{"compound": "Sn₅Co₂Y₄", "space_group": "C2/m", "system": "(010)-plane biaxial strain: -0.5%", "method": "HSE06", "calculated E_gap [eV]": 0.0}